Simulation summary

[PBEsol] Cr2 Mo1 N4 V1 [P3m1]: lowest optical phonon at the zone centre (negative if imaginary) = 164.1 cm⁻¹
[BEEF-vdW] Al2SeS [P3m1] (remark: without LO-TO splitting): highest zone-center phonon = 468 cm⁻¹
[PBEsol] YScZn2 [P4/mmm] (remark: doubtful): resistivity times mean free path, ρλ (along c) = 23.68 10⁻¹⁶ Ω m²
[PBEsol] K1 Lu1 Se2 [P-3m1], -2% isotropic strain within the (10-10) plane: energy relative to the unstrained cell = 6.048 meV/atom, mean in-plane stress, positive in tension = -1.816 GPa